When As_S in B1 Cu1 S1 Se1 [I212121, no. 24] (site fraction 1/8) is calculated with GGA-PBEsol, the total magnetic moment per cell is 0.926 μB and the maximum site-projected spin moment is 0.119 μB. When As_C (site 2 of 2) in K2HN3C3O3 [Cmcm, no. 63] (site fraction 1/6) is calculated with WC, the total magnetic moment per cell is 1 μB and the maximum site-projected spin moment is 0.211 μB. When Ca substituting for K in K2Li2ThS4 [C2/m] (1 in 8) is calculated with MS0 (remark: doubtful: the moment doesn't fit the electron count, so bands are partly filled on this k-mesh), the total magnetic moment per cell is 0.775 μB and the maximum site-projected spin moment is 0.185 μB. When Sb_Mg (site 3 of 3) in Cd2 Mg3 S8 Zn3 [Pm, no. 6] (site fraction 1/6) is calculated with r²SCAN, the total magnetic moment per cell is 1 μB and the maximum site-projected spin moment is 0.289 μB. When a neutral Tl interstitial in KScTl2I6 [R3] (30-atom cell) is calculated with r²SCAN+D3(BJ)-ATM, the total magnetic moment per cell is 1 μB and the maximum site-projected spin moment is 0.570 μB. We ran r²SCAN on Al_Co in Co2 Hf3 Rh1 [P4/mmm, no. 123] (site fraction 1/8) (remark: doubtful) and found that its total magnetic moment per cell is 9.255 μB and its maximum site-projected spin moment is 1.556 μB. We ran r²SCAN on neutral P_i in Ca1 Cs1 P1 [P4/nmm, no. 129] (supercell of 48 atoms) and found that its total magnetic moment per cell is 1 μB and its maximum site-projected spin moment is 0.195 μB. We ran GGA-PBEsol on As_Si in ringwoodite (dimagnesium silicate) (site fraction 1/8) and found that its total magnetic moment per cell is 1 μB and its maximum site-projected spin moment is 0.173 μB. We ran GGA-PBEsol on neutral F_i in Cs1 F6 Hg1 Sc1 [P312, no. 149] (supercell of 27 atoms) and found that its total magnetic moment per cell is 1 μB and its maximum site-projected spin moment is 0.240 μB. We ran PBEsol+SOC on a neutral W-on-Te antisite in WMo2S5Te [P3m1] (36-atom cell) and found that its total magnetic moment per cell is 1.912 μB, its maximum site-projected spin moment is 0.903 μB and its maximum magnitude of the site-projected orbital moment is 0.253 μB. We ran r²SCAN on neutral V_Zn (5-fold site) in Cu1 O6 W1 Zn2 [P1, no. 1] (supercell of 30 atoms) and found that its total magnetic moment per cell is 1 μB and its maximum site-projected spin moment is 0.669 μB. We ran r²SCAN-L on W substituting for Ti in Mg2TiO4 [P4122] (1 in 4) and found that its total magnetic moment per cell is 2 μB and its maximum site-projected spin moment is 1.215 μB. We ran GGA-PBEsol on neutral V_Sr in Bi1 N2 Sb1 Sr6 [Fm-3m, no. 225] (supercell of 30 atoms) (remark: doubtful) and found that its total magnetic moment per cell is 0.443 μB and its maximum site-projected spin moment is 0.052 μB. When neutral V_Ge in gadolinium digermanate [C2/m, no. 12] (supercell of 33 atoms) is calculated with r²SCAN, the total magnetic moment per cell is 46 μB and the maximum site-projected spin moment is 6.751 μB. We ran MGGAC on Sb substituting for Se in wurtzite MgSe [P63mc] (1 in 24) and found that its total magnetic moment per cell is 0.994 μB and its maximum site-projected spin moment is 0.292 μB. When As_O (site 5 of 5) in B-type yttrium sesquioxide (site fraction 1/18) is calculated with r²SCAN+D3(BJ), the total magnetic moment per cell is 1 μB and the maximum site-projected spin moment is 0.435 μB. We ran PBEsol+D3 on neutral Ba_i in Ba2 Ca1 Se4 Sr1 [P2/m, no. 10] (supercell of 32 atoms) (remark: doubtful: the moment doesn't fit the electron count, so bands are partly filled on this k-mesh) and found that its total magnetic moment per cell is 0.725 μB and its maximum site-projected spin moment is 0.035 μB. When Ag_Zn in orthorhombic zinc germanium dinitride [Pna21, no. 33] (site fraction 1/8) is calculated with GGA-PBEsol, the total magnetic moment per cell is 1 μB and the maximum site-projected spin moment is 0.238 μB. We ran TM on neutral V_Ba (site 2 of 2) in Ba4 Bi3 K1 O1 [I4/mcm, no. 140] (supercell of 36 atoms) (remark: doubtful: the moment doesn't fit the electron count, so bands are partly filled on this k-mesh) and found that its total magnetic moment per cell is 1.898 μB and its maximum site-projected spin moment is 0.148 μB. When neutral Li_i in aluminium trichloride [R-3, no. 148] (supercell of 32 atoms) is calculated with rVV10 (remark: doubtful: the moment doesn't fit the electron count, so bands are partly filled on this k-mesh), the total magnetic moment per cell is 0.826 μB and the maximum site-projected spin moment is 0.046 μB. We ran r²SCAN on neutral V_Ge in Ge1 O8 Si1 Sn2 [P2/m, no. 10] (supercell of 48 atoms) (remark: doubtful: the moment doesn't fit the electron count, so bands are partly filled on this k-mesh) and found that its total magnetic moment per cell is 3.889 μB and its maximum site-projected spin moment is 0.532 μB. When a neutral Fe interstitial in RaFeTeO6 [P312] (27-atom cell) is calculated with r²SCAN (remark: doubtful: the moment doesn't fit the electron count, so bands are partly filled on this k-mesh), the total magnetic moment per cell is 18.28 μB and the maximum site-projected spin moment is 3.810 μB. We ran WC on Sc_Zn in zinc telluride [P6422, no. 181] (site fraction 1/12) (remark: doubtful) and found that its total magnetic moment per cell is 0.008 μB and its maximum site-projected spin moment is 0.004 μB. When Ca2 In4 N1 O7 [P1, no. 1] (middle dopant pair) is calculated with PBE0, the total magnetic moment per cell is 2 μB and the maximum site-projected spin moment is 0.701 μB. When Zn substituting for Al (site 1 of 2) in ScInAl2N4 [Pmm2] (1 in 8) is calculated with r²SCAN (remark: doubtful), the total magnetic moment per cell is 0.478 μB and the maximum site-projected spin moment is 0.074 μB. When neutral V_Rb (7-fold site) in glaserite-type Rb3LuP2O8 (supercell of 42 atoms) is calculated with GGA-PBEsol, the total magnetic moment per cell is 1 μB and the maximum site-projected spin moment is 0.099 μB. We ran GGA-PBEsol on Zn substituting for Co in AgCoF4 [Cmmm] (1 in 4) (remark: not the ground state; doubtful: the moment doesn't fit the electron count, so bands are partly filled on this k-mesh) and found that its total magnetic moment per cell is 10.81 μB and its maximum site-projected spin moment is 2.841 μB. We ran r²SCAN+rVV10 on neutral V_F (site 2 of 2) in F2 I2 O6 Sn1 [P21, no. 4] (supercell of 44 atoms) and found that its total magnetic moment per cell is 1 μB and its maximum site-projected spin moment is 0.132 μB. When Bi_Ti in C2 O6 Ti1 [P21/c, no. 14] (site fraction 1/4) is calculated with r²SCAN, the total magnetic moment per cell is 1 μB and the maximum site-projected spin moment is 0.104 μB. When Rh_Ga in indium gallium zinc oxide [R3m, no. 160] (site fraction 1/4) is calculated with r²SCAN, the total magnetic moment per cell is 2 μB and the maximum site-projected spin moment is 1.261 μB. When neutral At_Cd in a sheet of At2 Cd1 (supercell of 36 atoms) is calculated with r²SCAN, the total magnetic moment per cell is 3 μB and the maximum site-projected spin moment is 1.126 μB. When a neutral N vacancy (site 2 of 2) in Ga4N3P [Pmn21] (32-atom cell) is calculated with N12 (remark: doubtful), the total magnetic moment per cell is 0.302 μB and the maximum site-projected spin moment is 0.031 μB.